DFT results

Within r²SCAN+rVV10, wurtzite AlN co-doped with Mg (25% of cation sites) and Ta (12.5% of cation sites) ((0001) film, equibiaxial strain 0%, one SQS realization (Al30Mg12Ta6N48), lowest unconstrained path found for polarization switching in 48 f.u.) (remark: not checked against measurements) is found to have a polarisation switching barrier of 62.8 meV per formula unit.
The recoil ejection of Si from the surface of bare α-quartz SiO2(0001), closed by siloxane bridges (kick along the outward normal to the Si atom, which has 4 Si-O bonds to the surface and lies 0.63 Å below the highest atom, 1.44 nm² cell at 0 K, one trajectory after a recoil of 26.31 eV) was studied in r²SCAN molecular dynamics, where its Si rise (t = 4.09 fs) equals 0.54 angstrom, its Si rise (t = 8.5 fs) equals 1.07 angstrom, its Si rise (t = 12.36 fs) equals 1.52 angstrom, its Si rise (t = 17.46 fs) equals 2.05 angstrom, its Si rise (t = 23.36 fs) equals 2.59 angstrom and its Si rise (t = 29.18 fs) equals 3.03 angstrom.
Gd dopant on the Hf site at the 180° (010) domain wall in orthorhombic Pca2_1 Hf0.5Zr0.5O2 (Pbca-type DW (tetragonal-mode reversal, no polar-layer shift), alternating (001) cation planes, charge state -1, defect site (0, 0, 0) of the nonpolar parent, 53 Å² of DW per defect, DW migration with O crossing the cation plane) was studied in LDA on r²SCAN+rVV10 geometries (remark: not checked against measurements; uncorrected for its images' field, which can attract the wall), where its barrier to the wall stepping through the defect in the more favourable direction equals 0.793 eV, its barrier to the wall stepping through the defect in the less favorable direction equals 0.851 eV, its highest overall energy barrier for domain-wall motion past the defect in the easier direction equals 0.844 eV and its overall energy barrier for the domain wall to pass the defect, harder direction equals 0.888 eV.
A Ga atom (bonded to 5 O; 3.55 Å from the defect) at an O vacancy holding one H (charge +1; as H on metal; the missing O was bonded to 1 In, 1 Ga and 1 Zn; nearest metals Ga at 1.8 Å, Zn at 1.9 Å, In at 2.2 Å, In at 3.5 Å and Ga at 3.5 Å) in a-In–Ga–Zn–O with cation ratio In:Ga:Zn = 2:1:2 was studied in DFT-r2SCAN (remark: not checked against measurements; a learned potential made the glass; without the cell's charged background, about 0.2 eV higher per unit of positive charge; with the core hole its sign may differ), where its ΔE_B(Ga 1s, initial state) with respect to the pristine-film Ga average equals 0.20 eV and its Ga 1s BE shift (initial state only, same atom, defective minus pristine) equals -0.01 eV.
Within transition-state theory on r²SCAN+rVV10, the reaction AlMe3 → AlMe2* + Me* (AlMe3 = trimethylaluminium) at a full inhibitor layer of (dimethylamino)trimethylsilane (bound by SiMe3(NMe2) → SiC5H14N* + ½ H2; 1.9 per nm²) on bare Ru(0001) (1.57 nm² cell, gas at 10 Pa) (remark: not checked against measurements; from a constrained structure, not a true saddle; other bonds change too; the inhibitors move aside, over an unknown barrier; the top may be a constrained point on the way into the layer; with estimated vibrations) is found to have an activation energy of the reaction from the adsorbed state, from the local Arrhenius slope at 250 °C of 0.49 eV, a log10 A (s⁻¹), reaction from the adsorbed state, 250 °C of 13.5, a log10[k(250 °C)/s⁻¹] for the adsorbed precursor state reacting of 8.8, a log10 k_r (reverse reaction, k_r in s⁻¹) at 250 °C of -0.9 and a log10(r_fwd / s⁻¹) per site at 250 °C, reverse reaction neglected of 2.4.
Os substituting for Ga (OsGa) in wurtzite gallium nitride (total magnetic moment 0 μB for q = +1 and 1 μB for q = 0) was studied in DD-r²SCAN (remark: such barriers missed their lab check, and real ones can be far lower), where its classical electron capture barrier at charge +1 from the configuration coordinate diagram equals 0.00 eV, its Marcus-theory energy barrier to electron capture, initial charge +1 equals 0.00 eV, its classical thermal barrier for hole capture from the 1D configuration-coordinate model, starting charge state 0 equals 2.34 eV and its nonradiative hole capture barrier in the Marcus approximation, charge state 0 before capture equals 2.16 eV.
Within DFT-r2SCAN, W substituting for Al (WAl) in wurtzite aluminum nitride (P63mc) (charge +3, atom: Al with 4 N at 1.86 to 2.02 Å, 3.2 Å from the defect) is found to have a ground-state Bader charge of Al of 2.40 e and a Δq_Bader(Al) relative to the pristine bulk of 0.00 e.
Within ωB97M-V//ωB97X-D3(BJ), the gas-phase dissociative ionization e⁻ + GeF4(SMe2) → GeF3(SMe2)⁺ + F + 2 e⁻ (remark: not checked against measurements) is found to have a minimum energy thermochemically required for the reaction at 0 K of 11.81 eV.
Within r²SCAN on r²SCAN+rVV10 geometries, reacted AlMe2Cl (split into C2H6Al (on Mo) and Cl (on Mo)) on Mo(110) (clean surface) (0.89 nm⁻² coverage) (remark: other products may be lower) is found to have a WF after adsorption of 4.37 eV.
Within transition-state theory on ωB97M-V//r²SCAN+rVV10, the reaction O-H* + Mo(MeCp)(CO)2(NO) → O-Mo(CO)2(NO)* + MeCpH (Mo(MeCp)(CO)2(NO) = dicarbonyl(methylcyclopentadienyl)(nitrosyl)molybdenum) at a full inhibitor layer of (dimethylamino)trimethylsilane (bound by SiMe3(NMe2) + H* → SiC3H9* + C2H7N; 2.7 per nm²), less one molecule per cell, on a-Al2O3 slab with 7.2 surface OH per nm² (supercell area 1.11 nm², p_gas = 10 Pa) (remark: not checked against measurements; an unconfirmed saddle; one patch of a glass that a learned potential made; the slab has a lower form; with estimated vibrations) is found to have a log10 of the net rate per site in s⁻¹ at 150 °C, for this reaction in the absence of competing ones of -14.7, a log10 of the net rate per site in s⁻¹ at 250 °C, for this reaction in the absence of competing ones of -12.3 and a log10 of the net rate per site in s⁻¹ at 350 °C, for this reaction in the absence of competing ones of -10.7.
Within r²SCAN+rVV10, the etch step (*Si)SiH2F + HCl(g) → *SiH + SiH2ClF(g) (HCl breaking the last Si-Si back bond) on Si(111) with one H on each top Si atom (lateral cell area of 1.15 nm²) is found to have a zero-point energy correction to the activation barrier, relative to the adsorbed state of -0.05 eV, a zero-point correction to the apparent activation barrier, measured from the separated reactants of 0.00 eV, a zero-point energy contribution to the adsorption energy prior to reaction of 0.04 eV and a ZPE correction to the reaction energy (separated reactants → separated products) of 0.06 eV.
Within detailed balance with unit sticking on r²SCAN+rVV10//rev-vdW-DF2, HCN adsorbed on Al/Ni-terminated NiAl(110) (remark: the same calculation in rev-vdW-DF2 missed its lab check on binding energies) is found to have a desorption rate constant at 200 °C, log10(k/s⁻¹) of 1.1, a desorption rate constant at 300 °C, log10(k/s⁻¹) of 3.8 and a desorption rate constant at 400 °C, log10(k/s⁻¹) of 5.7.
Within r²SCAN+rVV10, Se_S defect in a free-standing 1T-SnS2 monolayer (remark: such values missed their lab check) is found to have a (2+/0) CTL above the VBM of -0.28 eV, a (2+/0) CTL below the CBM of 2.23 eV and a (+2/0) transition level referenced to vacuum of -7.39 eV.
Within DFT-r2SCAN, an In atom (bonded to 5 O; 3.97 Å from the defect) at an O vacancy (charge +2; the missing O was bonded to 2 Ga and 1 Zn; nearest metals Ga at 2.3 Å, Ga at 2.8 Å, Zn at 3.4 Å and In at 4.0 Å) in reduced-density amorphous InGaZnO4 (ρ = 5.24 g cm⁻³) (remark: such values missed their lab check, which had only other elements; a learned potential made the glass) is found to have an indium-115 quadrupolar coupling C_Q of 156 MHz and a quadrupole asymmetry parameter η of 0.56.
Within rev-vdW-DF2, an ordered monolayer of the phosphonic acid C4H11O3P (R-PO(OH)2 → RPO3* + H2, R = butyl) on unmodified copper (111) (areal density 5.21 nm⁻², 2-molecule supercell) (remark: includes a rearrangement of the surface; without spin, though the layer may be magnetic) is found to have a gauche defect count of the molecular tails of 0 per cell, an average number of bonds formed with the substrate of 5 per molecule and a mean molecule–substrate oxygen–copper bond distance of 2.02 angstrom.
Within PBEsol + defect scattering theory, off-center N_Pd in palladium monosilicide (PdSi) (Pnma) (remark: not checked against measurements) is found to have an orientationally averaged specific residual resistivity (dilute limit) of 28.7 μΩ cm per at.%.
Within r²SCAN+rVV10, the reaction Si-CH3 + NH3 → Si-NH2 + CH4 of one molecule with one Si-CH3 bond in OSG network (SiCOH) of composition Si22C22O33H66 with as many CH3 groups as silicon atoms (lowest identified by screening such bonds) (remark: barely checked against measurements; the glass is a bond-switching model; probably about 0.2 eV too low, to judge by coupled cluster on molecules; the molecule may have easier ways to react) is found to have an E_TS (vs. free gas + empty glass) of 1.67 eV.
Within r²SCAN+rVV10, one Pt atom on free-standing graphene with a four-atom hole (one C and its three neighbours) whose 6 rim atoms each carry one H (at the transition state for passing through) (remark: an electronic state is unsure) is found to have a magnitude of z relative to the sheet midplane of 0.60 angstrom, a q_Bader(Pt) of 0.17 e, a Hirshfeld magnetic moment of Pt of 0.00 Bohr magnetons, a net spin magnetization of 0 Bohr magnetons, a nearest-neighbor Pt–C distance of 2.07 angstrom and a deformation energy of the sheet of 1.57 eV.
Within DFT-r2SCAN, an extra F atom in amorphous MoN (mean over cells, at the most stable site) (remark: a most stable site has a host atom moved to another place, and a lower one may have been missed; a learned potential made the glass) is found to have a distance from F to the nearest host atom of 2.11 Å and a coordination number of F of 2.7.
Y-substituted wurtzite Al0.75Sc0.25N (16.7% cation-site substitution) (zero external stress, random alloy modelled by one Al28Sc12Y8N48 SQS, no domain walls) was studied in DFT-r2SCAN (remark: not checked against measurements), where its stiffness coefficient C11 equals 263 GPa, its stiffness coefficient C12 equals 141 GPa, its stiffness coefficient C13 equals 126 GPa, its stiffness coefficient C33 equals 195 GPa and its stiffness coefficient C44 equals 90 GPa.
loss of a C atom from CCCCC* to give CCCC* + C* on an Al-terminated θ-CuAl2(001) slab was studied in r²SCAN+rVV10//rev-vdW-DF2 (remark: not checked against measurements; the surface itself rearranges), where its reaction energy E_rxn, non-interacting separate adsorbates equals 0.62 eV.
The reaction InCH3(g) + H* → InH(CH3)* (insertion in a surface bond) at a surface P atom on H-covered GaP(001)-2×2 (one H per dimer, 1.18 nm² cell) was studied in transition-state theory on rev-vdW-DF2//r²SCAN+rVV10 (remark: not checked against measurements), where its log rate (base 10, s⁻¹ per free site) with the gas at 1 Torr as the initial state, at 400 °C equals 2.5, its log rate (base 10, s⁻¹ per free site) with the gas at 1 Torr as the initial state, at 550 °C equals 2.6, its log rate (base 10, s⁻¹ per free site) with the gas at 1 Torr as the initial state, at 700 °C equals 2.7, its common logarithm of the rate constant in s⁻¹ for the adsorbed reactant to cross the barrier at 400 °C equals 9.5, its common logarithm of the rate constant in s⁻¹ for the adsorbed reactant to cross the barrier at 550 °C equals 10.2 and its common logarithm of the rate constant in s⁻¹ for the adsorbed reactant to cross the barrier at 700 °C equals 10.6.
Within ωB97M-V//ωB97X-D3(BJ), the gas-phase dissociation MgCl(OSiMe3)⁻ → Mg(OSiMe3)⁻ + Cl (remark: not checked against measurements) is found to have a dissociation energy at 0 K of 4.16 eV.
Within BEEF-vdW on rev-vdW-DF2 geometries, an ordered monolayer of the thiol C10H5F17S (R-SH → RS* + H*, R = 1H,1H,2H,2H-perfluorodecyl, H* on a surface anion) on bare (001)-oriented monoclinic HfO2 surface (areal density 1.9 nm⁻², 1-molecule supercell) (remark: not checked against measurements) is found to have a reaction energy per molecule relative to the uncoated surface and gas-phase molecules (negative = favorable) of -2.03 eV.